Task: estimate the r²SCAN result for Ru₃GaGe₂ [P4/mmm, tetragonal].
Answer: shear elastic modulus 80 GPa and Young's modulus E 215 GPa

Task: estimate the r²SCAN result for La₃Bi₂Se [P-3m1, trigonal].
Answer: shear elastic modulus 32 GPa and Young's modulus E 81 GPa

Task: estimate the r²SCAN result for Bi4MgO9 [P2/c].
Answer: shear elastic modulus 37 GPa and Young's modulus E 97 GPa

Task: estimate the r²SCAN result for Co₂Ga₂Ge [P-3m1, trigonal].
Answer: shear elastic modulus 82 GPa and Young's modulus E 210 GPa

Q: What does r²SCAN give for ordered BaGe₀.₅Si₁.₅O₅ [P2₁, monoclinic]?
A: The shear elastic modulus is 33 GPa and the Young's modulus E is 83 GPa.

Q: What does r²SCAN give for TlAs [F-43m, cubic]?
A: The shear elastic modulus is 22 GPa and the Young's modulus E is 56 GPa.

Task: estimate the r²SCAN result for Mg₂ZnAl₃ [P6₃/mmc, hexagonal].
Answer: shear elastic modulus 29 GPa and Young's modulus E 77 GPa

Q: What does r2SCAN+rVV10 give for GaAl2N3 [Cm]?
A: The shear elastic modulus is 125 GPa and the Young's modulus E is 313 GPa.

Task: estimate the r²SCAN result for HfNiGa [P-62m, hexagonal].
Answer: shear elastic modulus 92 GPa and Young's modulus E 233 GPa

Task: estimate the r²SCAN result for roaldite (Fe₄N).
Answer: shear elastic modulus 20 GPa and Young's modulus E 58 GPa
Experimentally, it has a Young's modulus of 159 GPa (γ').

Task: estimate the r2SCAN+rVV10 result for Ag₈Se [I4/mmm, tetragonal].
Answer: shear elastic modulus 26 GPa and Young's modulus E 72 GPa

Task: estimate the r2SCAN+rVV10 result for Nb₃C₂ [C2/m, monoclinic].
Answer: shear elastic modulus 127 GPa and Young's modulus E 322 GPa

Task: estimate the r2SCAN+rVV10 result for BiRuO₅ [P1, triclinic].
Answer: shear elastic modulus 14 GPa and Young's modulus E 35 GPa

Task: estimate the r²SCAN result for Mn3B [Cmcm].
Answer: shear elastic modulus 117 GPa and Young's modulus E 261 GPa

Task: estimate the r2SCAN+rVV10 result for Pd7Se2 [P21/c].
Answer: shear elastic modulus 36 GPa and Young's modulus E 100 GPa

Q: What does r2SCAN+rVV10 give for Zr₅Ge₃ [P6₃/mcm, hexagonal]?
A: The shear elastic modulus is 83 GPa and the Young's modulus E is 205 GPa.